DFT results

Q: What does HSE06 on r²SCAN geometries give for an O atom (bonded to 2 Ga and 1 Zn; 2.75 Å from the defect) at an O vacancy holding two H (charge 0; as two H on metals; the missing O was bonded to 2 In and 2 Ga; nearest metals Ga at 1.8 Å, In at 2.1 Å, Ga at 2.4 Å, In at 2.5 Å and In at 3.6 Å) in amorphous InGaZnO4 cooled from the melt at 270 K/ps (remark: such values missed their lab check; a learned potential made the glass)?
A: The nuclear quadrupole coupling constant C_Q of ¹⁷O is -4.44 MHz.